First-principles data

formula & system & theory & remark & reaction energy (each species adsorbed separately) [eV] \\
\hline
the reaction Rh(MeCp)* → Rh(cyclo[C(CH2)CHCHCHCH])* + H* on Rh(211) precovered with 5.6 O per nm² & 1.07 nm² cell & rev-vdW-DF2 & this method puts whole depositions too far uphill; the search may have missed a lower arrangement of the layer & -0.14 \\
bond-breaking step that turns adsorbed TiF4 into adsorbed TiF3 plus fluorine adatom on Si/Ti-terminated Ti5Si3(0001) & - & optB88-vdW//rev-vdW-DF2 & this method puts whole depositions too far uphill; the program warned about an electronic state & -1.17 \\
surface reaction CH3OH* → CH3* + OH* on Ru(10-15) precovered with 1.8 (EtCp)/nm² & 1.69 nm² cell & rev-vdW-DF2 & not checked against measurements & -1.34 \\
hydrogen transfer from adsorbed Ta(NH2)I3 to the N-terminated ε-TaN(10-11) surface to form adsorbed Ta(NH)I3 & - & r2SCAN+rVV10//rev-vdW-DF2 & this method puts whole depositions too far uphill; a pose with a barely broken bond is lower & 0.00 \\